crystal; space group; system; method; remark; γ_surf [J m-2]; observed
La2 O7 Te2(100); Fd-3m; -; r2SCAN meta-GGA; perhaps lowered by a distortion; 0.32; -
PtRuP8F24; R3m; (01-12) surface; r2SCAN+rVV10; -; 0.07; -
Al1 Ni1 Ti1(103); Imma; -; r2SCAN meta-GGA; -; 2.16; -
Zn12As7Te2; C2/m; (40-1) surface; GGA-PBEsol; -; 0.42; -
Au3 Li1 O15 Sr10(110); Cm; -; r2SCAN+rVV10; may be polar; 1.05; -
La4 N1 O4(0001); R-3m; -; r2SCAN+rVV10; -; 0.86; -
carborundum(100); P42/mnm; -; r2SCAN meta-GGA; -; 1.87; SiC (hexagonal, P63mc): mean surface energy 3 J/m²
Ca4 Hf1 O6(11-20); R-3c; -; r2SCAN meta-GGA; -; 0.93; -
Al2 Mg1 N6 Ta2 W1(311); Cmcm; -; r2SCAN meta-GGA; may be polar; 2.78; -
Ag2 Ge1 Hg1 S2 Se2(110); C2; -; r2SCAN+rVV10; -; 0.43; -
Ni3SnN; Pm-3m; (111) surface, no spin; r2SCAN meta-GGA; -; 0.89; -
Hf2N2Se; P-3m1; (01-12) surface; r2SCAN meta-GGA; -; 1.08; -
Al3 Lu2 Os1(02-21); R-3m; -; r2SCAN meta-GGA; -; 1.56; -
Ge3 Ni2 Zn1(111); C2221; spin-restricted; r2SCAN meta-GGA; -; 1.16; -
TiNb3Re2B4; Cmcm; (010) surface; r2SCAN meta-GGA; -; 3.60; -
HfGe7Si4Se24; P1; (2-10) surface; r2SCAN+rVV10; may be polar; 0.61; -
PaGa3; P63/mmc; (10-11) surface; r2SCAN meta-GGA; -; 1.25; -
Au6 Pd1 Tl1(112); I4/mmm; -; r2SCAN meta-GGA; -; 0.85; -
Ag1 Hf6 Hg1(100); Pm-3; -; r2SCAN+rVV10; -; 2.21; -
O20 Pb1 Si9(110); I-4; -; r2SCAN meta-GGA; -; 1.28; -
Al2 N4 Si1 Zn1(110); I-42m; -; r2SCAN meta-GGA; -; 2.44; -
rhombohedral potassium metaniobate(11-20); R3m; -; r2SCAN meta-GGA; -; 1.02; -
Ca3 N6 Si2 Sr2(111); C2/c; -; r2SCAN meta-GGA; -; 1.25; -
Pb15 Pt1 S32(001); I4; -; r2SCAN meta-GGA; -; 0.32; -